Calculated properties

compound  space group  theory  remark  PbTe–SnTe mixing energy (P63/mmc endmembers as reference) [meV/atom]
Sn2PbTe3  #182  HSE03  doubtful: the cell and its end members may not have kept one structure  4.101
Sn5PbTe6  P-31m  DFT-LDA  doubtful: it includes the strain energy of another functional's geometry  1.333